First-principles data

* intermediate in the aqueous oxidation of the Ge-Si bond of Ge(OSiH3)2(SiH3)-SiH3 (a cluster model of SiGe under its native oxide) by H2O2, 3 further explicit waters, etchant at 1 mol/L, multistep oxidation; at this point: with the bond broken and nothing in its place: ωB97M-V/SMD//B3LYP-D4 IAO charge on the central Ge atom 0.40 e, IAO charge on the leaving Si 1.01 e
* zinc oxide, nitrogen interstitial, lowest-energy state along the hop path: GGA-PBEsol (remark: a rival form or path lies close; the supercell may bias an open shell's anisotropy; not checked against measurements) lowest principal value of the elastic dipole tensor for q = +1, EF = E_VBM (positive = expansive) 11.8 eV, intermediate principal value of the elastic dipole tensor (positive = expansive) for charge state +1, Fermi level at the VBM 12.3 eV, maximum principal elastic dipole, charge +1, EF − E_VBM = 0 (positive for expansion) 15.0 eV
* polar orthorhombic (Pca21) Hf₀.₅Zr₀.₅O₂ with Ti on 6.25% of the cation sites, in-plane lattice fixed to the polar phase's (111) plane at 0% biaxial strain, most stable orientation of this phase, one Hf₁₅Zr₁₅Ti₂O₆₄ special quasirandom structure: r²SCAN (remark: not checked against measurements) smallest pseudocubic lattice constant 5.029 Å, intermediate pseudocubic lattice parameter 5.062 Å, largest of the three pseudocubic cell lengths 5.266 Å
* bare Mo(110), MoCl5 adsorbed on a full inhibitor layer of 1,3-dimethylimidazol-2-ylidene (bound by IMe → C5H7N2* + ½ H2; 2.6 per nm²), 1.54 nm² cell: transition-state theory on optB88-vdW//r2SCAN+rVV10 (remark: not checked against measurements; with estimated vibrations) Arrhenius E_des for intact molecular desorption at 400 °C 2.88 eV, log10 of the rate coefficient for molecular desorption in s⁻¹ at 250 °C -9.8, log10 of the rate coefficient for molecular desorption in s⁻¹ at 400 °C -3.5, log10 of the rate coefficient for molecular desorption in s⁻¹ at 550 °C 0.4
* amorphous InGaZnO_x (In/Ga/Zn molar ratio 3/1/1), O atom (bonded to 1 In and 2 Ga at 1.86 to 2.28 Å), quenched, defect-free, sample ID 1: r²SCAN (remark: such values missed their lab check; a learned potential made the glass) C_Q(¹⁷O) 5.23 MHz, ηQ 0.26
* CH₃Br adsorbed on the Mo/N-terminated (001) surface of β-Mo₂N: detailed balance with unit sticking on optB88-vdW//rev-vdW-DF2 (remark: the same calculation in rev-vdW-DF2 missed its lab check on binding energies) desorption rate constant at 200 °C, log10(k/s⁻¹) 6.0, desorption rate constant at 300 °C, log10(k/s⁻¹) 7.4, desorption rate constant at 400 °C, log10(k/s⁻¹) 8.5
* wurtzite-type Al₀.₇₅Sc₀.₂₅N with calcium substituted on 8.33% and zirconium on 8.33% of the cation sites, fully relaxed, single Al₂₈Sc₁₂Zr₄Ca₄N₄₈ SQS: GGA-PBEsol (remark: not checked against measurements) lattice parameter a 3.344 Å, unit-cell edge c 4.991 Å
* regular O atom near the interface of amorphous SiO2 on β-Ga2O3(-201), 5.8 Å into the amorphous SiO2 from interface 2, total charge +1, reaction: among the atoms of O-H, a step that breaks O-H and forms O-H: r²SCAN (remark: one path at one site in one model; a more direct path may be much lower; only H's modes are counted; not checked against measurements) zero-point energy correction to the forward activation energy, with hydrogen -0.116 eV, zero-point energy contribution to the forward reaction barrier for deuterium -0.082 eV, ΔZPE‡_rev (H) -0.127 eV, zero-point shift of the backward barrier, ²H -0.090 eV, ZPE correction to the reaction energy (H) 0.011 eV, change in reaction energy due to zero-point energy, deuterated 0.008 eV
* Lu-substituted polar orthorhombic ZrO₂ with Lu on 12.5% of cation sites and 3.12% of the O sites vacant to compensate it, σ = 0, one Zr₂₈Lu₄O₆₂ SQS supercell, coherent polarization reversal with polar/spacer layer exchange: HSE06 on r2SCAN+rVV10 geometries calculated energy band gap (at the transition state) 4.93 eV
* defect-free In-O bonding site near the interface of an a-SiO₂ film on a-InGaZnO₄ (model 2), 0.4 Å into the amorphous SiO2 from interface 1, total charge 0, reaction: In-O + HF → In-F + H-O: r2SCAN+rVV10 (remark: one path at one site in one model; the bonds that change differ from those named; the end is hardly a minimum; not checked against measurements) reverse energy barrier 0.00 eV, reaction energy ΔEr (EFS − EIS) 1.20 eV
* RuAl (space group Pm-3m), in compression along [110], other stresses relaxed: r²SCAN small-strain Young's modulus 306 GPa
* surface reaction CF₂C(O)CC(CF)O_ads → CF₂C(O)CCO_ads + CF_ads over Cu(111): r2SCAN+rVV10//rev-vdW-DF2 (remark: not checked against measurements) surface reaction energy ΔE, each adsorbate in its own cell 0.10 eV
* gas-phase reaction MnCp(CO)2(NMe3) → MnCp(CO)(NMe3) + CO: CCSD(T)//PBE0-D3(BJ) (remark: a ground state's spin is unsure) bond strength as the dissociation enthalpy at T = 298 K 179.4 kJ mol⁻¹
* an extra F atom in amorphous Ta4N5, in one cell, at the most stable site, with nearby atoms Ta 2.23, Ta 2.26, N 2.44, Ta 2.65, Ta 2.73 Å away, without zero-point energy: r²SCAN (remark: not checked against measurements; a learned potential made the glass) solution energy per atom at the most stable site relative to F₂ gas -4.37 eV
* gas-phase dissociation TiEtCl2 → TiCl2 + C2H5: ωB97M-V//ωB97X-D3(BJ) (remark: not checked against measurements) bond cleavage energy at 0 K 2.30 eV
* bare Mo(110) surface versus the β-Si₃N₄(0001) surface with 6.0 OH per nm² and 6.0 NH per nm², initial uptake of MoO2Cl2 after the inhibitor (dimethylamino)trimethylsilane (100 Pa; a full layer wherever it stays), partial pressure of the precursor: 10 Pa: transition-state theory on rev-vdW-DF2//r2SCAN+rVV10 (no better than guessing on published processes) (remark: this method missed its lab check on sticking probabilities; first steps on ideal surfaces, not a film's selectivity; the slab has a lower form; this approach missed its lab check on selectivity; uptake on Mo(110) may be too high; uptake on hydroxylated Si3N4 is rough) decimal log of the ratio of uptake rates on Mo(110) and on OH-terminated Si₃N₄ at 250 °C 14.3, decimal log of the ratio of uptake rates on Mo(110) and on OH-terminated Si₃N₄ at 400 °C 12.0, decimal log of the ratio of uptake rates on Mo(110) and on OH-terminated Si₃N₄ at 550 °C 10.5
* silver (space group Fm3̄m), impurity-diffusion jump of one niobium atom into a neighboring silver vacancy, hop length 2.9 Å, hop vector (0, 0.5, 0.5) in units of the lattice vectors a, b, c: r²SCAN (remark: not checked against measurements; not relaxed in its magnetic state) migration barrier 0.68 eV
* exchange reaction Rh(CH₂CHCH₂)(CO)₂(g) + Si₂H₆(g) → RhH(CO)₂(g) + CH₂CHCH₂SiH₂SiH₃(g): transition-state theory with Eckart tunneling on PW6B95-D3(BJ)//ωB97X-D3(BJ) (remark: not checked against measurements; a lower saddle may exist) log10 k at 100 °C (high-pressure limit, k in cm³ molecule⁻¹ s⁻¹) -23.4, log10 k at 200 °C (high-pressure limit, k in cm³ molecule⁻¹ s⁻¹) -21.2, log10 k at 300 °C (high-pressure limit, k in cm³ molecule⁻¹ s⁻¹) -20.1, log10 k at 400 °C (high-pressure limit, k in cm³ molecule⁻¹ s⁻¹) -19.4
* the reaction Cu(acac)2* → Cu(acac)* + acac* on Al-terminated θ-CuAl2(001) precovered with 10.9 O per nm², 1.83 nm² cell, acac: acetylacetonate: RPBE//rev-vdW-DF2 (remark: the surface itself rearranges; the layer rearranges into a lower form than its reference; an adsorbed state may be short-lived; it may split as it lands; the layer has a lower arrangement that the search missed; counts from the reactant's rearranged layer; the top may be too high, as its layer is in a higher form than the reactant's; only an estimate, as no saddle converged; further bonds break past the saddle) transition-state energy relative to the adsorbed reactant 1.06 eV
* amorphous In-Ti oxide (In:Ti = 5:1): r²SCAN (remark: a learned potential made the glass; not checked against measurements) proportion of O atoms with CN = 2 1 %, proportion of O atoms with CN = 3 45 %, proportion of O atoms with CN = 4 54 %, proportion of O atoms with CN = 5 0 %
* the gas-phase dissociative electron attachment e⁻ + SiH2(OH) → SiH(OH)⁻ + H: r2SCAN-D4//ωB97X-D3(BJ) (remark: not checked against measurements) thermochemical threshold Eth(0 K) 2.05 eV
* initially bare TiN(100), after replacing 1.4 N per nm² by 2 O each, 0.71 nm² cell: r2SCAN+rVV10 (remark: a rebuilt layer, which a real surface needn't reach; from a provisional projection) bond-averaged O-Ti ICOHP for added O atoms with Ti coordination number 5 -2.40 eV, mean O-Ti bond order (ICOBI) for added O bonded to 5 Ti 0.32
* pair of neutral K and Zn atoms in vacuum, zero of energy at infinitely separated atoms, lowest electronic state obtained: scalar-relativistic r2SCAN (remark: not checked against measurements) E_int at R = 0.2 Å 10636.8 eV, E_int at R = 0.25 Å 6526.6 eV, E_int at R = 0.3 Å 4198.3 eV, E_int at R = 0.35 Å 2839.9 eV, E_int at R = 0.4 Å 2013.4 eV, E_int at R = 0.45 Å 1477.8 eV
* Ru(0001), with a quarter layer of O in hcp hollows (2×2), surface Ru atom (bonded to H, O and 9 Ru, and to B of the adsorbate; 1.0 Å below the adsorbate-free surface's top heavy atom; one of 2 alike) beside reacted B2H6 (split into B2H5 (on Ru) and H (on Ru)), coverage 0.99 per nm²: RPBE ΔSCF on r2SCAN+rVV10 geometries (remark: its lab check passed, but had no case like this; other products may be lower) Ru 3d5/2 core-electron binding energy (CEBE) from EF on a scale anchored to one measured line 280.25 eV, Ru 3d5/2 CLS relative to the substrate component 0.26 eV
* TaN (space group P-6m2), randomly placed H atoms on N sites, 11.8 per 100 lattice sites, or 24% of the N sites, atoms at rest, averaged over directions: PBEsol + Kubo-Greenwood (remark: not checked against measurements; unreliable and perhaps mostly an artifact, as the method gives even the perfect crystal a sizable resistivity; the host has few or slow carriers, so it may be off severalfold; many defects may have changed form on relaxing; not fully relaxed) electrical resistivity in the T → 0 limit 389 μΩ cm, specific residual resistivity of the defects ρ0/c 33 μΩ cm per % of sites
* gas-phase reaction AuMe(CNMe) → AuMe + CNMe, CNMe: methyl isocyanide: a collision-limit estimate on CCSD(T)//PBE0-D3(BJ) (remark: not checked against measurements) upper-bound log10 k(p→∞) at 200 °C, with k in s⁻¹ -0.7, upper-bound log10 k(p→∞) at 300 °C, with k in s⁻¹ 2.4, upper-bound log10 k(p→∞) at 400 °C, with k in s⁻¹ 4.7
* amorphous phase of InGaZnO₄ (270 K/ps quench), In atom (bonded to 5 O and 1 H; to 6 O without the defect; 2.35 Å from the defect) at an O vacancy holding two H (charge +2; as one H on metal and a hydroxyl; the missing O was bonded to 2 In and 1 Ga; nearest metals Ga at 1.8 Å, In at 2.4 Å, Zn at 2.9 Å, In at 3.0 Å and In at 3.7 Å): LAK on r2SCAN geometries (remark: such values missed their lab check, which had only other elements; a learned potential made the glass) ¹¹⁵In C_Q -317 MHz
* clean NiAl(110), Mo atom (bonded to O and 4 Cl, and to Ni of the surface) of intact adsorbed MoOCl4, adsorption density 1.08 nm⁻²: r2SCAN on r2SCAN+rVV10 geometries (remark: may be in another magnetic state; at best metastable, as a reacted form is lower) net Bader charge of the molybdenum atom in the ground state 1.78 e, atoms-in-molecules (AIM) charge on Mo with the core vacancy present and its charge counted 1.35 e, adsorbate Bader electron gain in the core-hole state (overstates charge transfer) 1.21
* baddeleyite-type hafnium oxide, lanthanum substituting for hafnium next to the hydrogen interstitial, overall spin moment 0 μB when the defect charge is 0, 1 μB when it is -1: DD-r2SCAN (remark: one charge is never the lowest (negative U); the host also self-traps holes; such values missed their lab check) full width at half maximum of the emission band at 0 K for hole capture at charge -1 0.54 eV
* shorted FeCAP made of (001)-oriented Pca21 ZrO₂ and (0001)-oriented, nitrogen-terminated MoN electrodes, single-domain film of 8 cation layers, sharp interfaces, MoN (NiAs structure) strained to the film lattice, P relative to cubic fluorite: r2SCAN+rVV10 (remark: not checked against measurements; the electrode is strained by up to 7.6%; an electrode reconstructed) out-of-plane polarization Pz of the film's central structure, evaluated at zero field with cubic fluorite as the reference 74.4 μC/cm2, dielectric displacement at the film centre 78.5 μC/cm2, perpendicular strain ε⊥ at the centre of the film, measured from bulk with the same in-plane lattice -0.8 %
* titanium trialuminide (space group I4/mmm), unsupported Ø 0.61 nm nanowire with [001] axial orientation, made, D022 structure, 16 atoms per repeat, as Al12Ti4: r²SCAN fraction of bulk bonds broken in the ideal cut (bond cutoff 3.24 Å) 44 %, ratio of undercoordinated to total atoms Nuc/N_tot for the ideal bulk truncation 100 %
* polar orthorhombic (Pca21) Hf₀.₅Zr₀.₅O₂ with Ce on 6.25% of the cation sites, Hf₁₅Zr₁₅Ce₂O₆₄ SQS (one configuration), (001) film, in-plane strain -1% biaxial, single domain, long axis labelled 1, polarization axis labelled 3 with its sense taken from the fluorite parent: r2SCAN+rVV10 (remark: not checked against measurements) elastic modulus C44 92 GPa, elastic modulus C55 95 GPa, elastic modulus C66 136 GPa